DFT results

Crystal, Symmetry, Functional, Remark, Mean Fermi velocity [10⁵ m/s]
hexagonal close-packed cadmium, -, PBEsol, doubtful, 12.21
Co3Fe, "Pm-3m, #221", PBEsol, doubtful, 2.925